{"compound": "non-crystalline In–Ga–Zn oxide with [In]:[Ga]:[Zn] = 1:1:2", "system": "In atom (bonded to 6 O; 2.84 Å from the defect) at interstitial H (charge -1; as a hydroxyl; nearest metals Ga at 2.3 Å, Ga at 2.4 Å, In at 2.8 Å, In at 2.8 Å and Zn at 2.9 Å)", "method": "HSE06 on r2SCAN geometries", "remark": "such values missed their lab check, which had only other elements; a learned potential made the glass; it may ionize in a larger cell; metals trap two of the electrons, and in HSE06 such forms are almost never as stable as charge +1; includes a lasting rearrangement of the glass", "quadrupole coupling constant C_Q of ¹¹⁵In [MHz]": 333}
{"compound": "single interstitial Rh atom in a-LaAlO3", "system": "q = 0, mean over supercells", "method": "DFT (r2SCAN)", "remark": "a learned potential made the glass", "Bader charge on the rhodium (Rh) atom before migration [e]": -0.03, "initial-state total magnetic moment for migration [Bohr magnetons]": 1, "distance from Rh to its nearest atom at the start of migration [angstrom]": 2.10, "deformation energy of the glass, initial site of the hop [eV]": 0.59}
{"compound": "gaseous Mo(NCMe)2⁺", "system": "sextet, rearranged, cation of: bis(acetonitrile)molybdenum", "method": "ωB97X-D3(BJ)", "zero-point energy EZP [eV]": 2.564}
{"compound": "aluminum nitride (AlN)", "system": "(B_{Al} + Ca_{Al}) complex, most favourable atomic arrangement for each defect charge", "method": "DD-r2SCAN", "remark": "not checked against measurements", "(0/-) defect level above the top of the valence band [eV]": 2.12, "pressure coefficient of ε(0/-1) − EV [meV/GPa]": -12, "pressure coefficient of EC − ε(0/-1) [meV/GPa]": 56}
{"compound": "ordered inverse spinel zinc orthostannate", "space_group": "P4_122", "system": "Sr_{Zn}, Wyckoff 4c, CN = 4 (O), d_avg = 1.99 Å", "method": "r2SCAN with HSE06 band edges", "maximum stable charge state, q_max [e]": 1, "lowest stable charge state [e]": 0.00}
{"compound": "Te-doped AlN (P63mc, 1.39% of N sites substituted, 6.7×10²⁰ cm⁻³)", "system": "periodic neutral doping, host r2SCAN lattice, single mirror plane at the site, without spin-orbit coupling", "method": "TASK on r2SCAN geometries", "remark": "not checked against measurements; one dopant per cell can't show mixed charge states", "number of free charge carriers in the host bands per impurity atom": 0.00}
{"compound": "platinum dialuminide (PtAl2)", "space_group": "Fm-3m", "system": "randomly placed Pt vacancies, 5.8 defects per 100 lattice sites, i.e. 17% of the Pt sublattice, static lattice, directionally averaged", "method": "r2SCAN + Kubo-Greenwood on PBEsol geometries", "remark": "spin-orbit coupling, which is left out, would probably raise it", "residual electrical resistivity [μΩ cm]": 27.6, "ratio of residual resistivity ρ0 to defect content [μΩ cm per % of sites]": 4.8}
{"compound": "single interstitial Hf atom in a-WSi2", "system": "seeded in the largest open-volume sites and relaxed, site-averaged", "method": "PBEsol on r2SCAN geometries", "remark": "not checked against measurements; a learned potential made the glass", "incorporation energy with respect to bulk Hf [eV]": -1.32}